Computed values

solid Li2(hmds)2(C4H10O)2 (C4H10O has SMILES CCOCC) (P-4n2 phase, molecular solid, 2 formula units in each primitive cell) was studied in rev-vdW-DF2, where its ⟨Li–O⟩ equals 1.925 Å, its mean bridged Li-Li distance equals 2.439 Å, its ⟨Li–N⟩ equals 2.021 Å, its smallest intermolecular H–H separation equals 2.19 Å, its closest intermolecular C···H contact equals 3.07 Å and its smallest intermolecular C–C separation equals 3.66 Å.